Calculated properties

* In2Si2O7 (space group P21/m), on the lattice of Y2Si2O7: hybrid DFT (HSE06) calculated minimum direct energy gap 3.859 eV
* hexagonal BaO (space group P6_3mc, hexagonal): hybrid DFT (HSE06) calculated minimum direct energy gap 3.866 eV; vs experiment: BaO (NaCl type, Fm-3m): smallest direct gap 3.98 eV (single crystal, 2 K, direct gap at X point)
* SrPtSb2O6 (space group R3): hybrid DFT (HSE06) calculated minimum direct energy gap 2.519 eV
* rhombohedral CaHfO3 (space group R-3, rhombohedral): hybrid DFT (HSE06) calculated minimum direct energy gap 6.841 eV, directionally averaged hole effective mass (harmonic mean) 1.987 m_e
* trigonal MgCdZn4O6 (space group P3, trigonal), -3% biaxial strain parallel to (0001): GW (G0W0@r²SCAN) calculated minimum direct energy gap 2.443 eV
* RbVBr6 (space group F-43m), +1.5% uniaxial strain along [001]: mTASK calculated minimum direct energy gap 0.996 eV
* cubic PbIn2O4 (space group Fd-3m, cubic): HSEsol calculated minimum direct energy gap 3.215 eV
* triclinic BiSe2 (space group P-1, triclinic), P = 1 GPa: rVV10 calculated minimum direct energy gap 0.297 eV